[DFT (PBE)] PdAuSn8 (space group C222), (010) surface, 17.7 Å film: surface energy σ = 0.3 J/m2
[WC] OsRb₂Br₆ (space group No. 225): density of states within about 0.2 eV of the Fermi energy = 0.550 states/eV per atom, spin polarization around the Fermi energy = -97.01 %, maximum local spin moment = 1.295 μ_B
[PET-OMat-S (machine-learned potential)] SnTiS₄ (space group No. 74) (remark: without LO-TO splitting): maximum zone-center phonon frequency (no LO-TO splitting) = 336 cm⁻¹
[DFT-LDA] CsCl-type HgLi (space group No. 221), Au_Hg defect, 1 out of 16: density of states within about 0.4 eV of the Fermi energy = 0.306 states/eV per atom
[DFT-LDA] Co₄CrTi (space group No. 216), neutral Co_Ti defect, 24-atom supercell, elemental reference states (remark: doubtful: it includes the strain energy of another functional's geometry): E_form = 2.8 eV
[rev-vdW-DF2] WNbSe₃Te (space group No. 156), neutral v_Se defect (site 1 of 3), 24-atom supercell, elemental reference states: E_form = 2.5 eV
[PET-OMAD-S (machine-learned potential)] AgScS₂ (space group No. 160): cell volume per atom = 20 Å³/atom
[PBE+D3(BJ)] WSTe (space group No. 186), two-dimensional (2D) nanosheet, 4 monolayers: calculated band gap = 0.0 eV